DFT results

Within SevenNet-l3i5 (machine-learned potential), MoPt2-type Ni₂Cr is found to have an E_form of -0.07 eV atom⁻¹.

monoclinic BiLuSr₂O₆ in C2/m was studied in r2SCAN meta-GGA, where its E_form equals -2.67 eV atom⁻¹.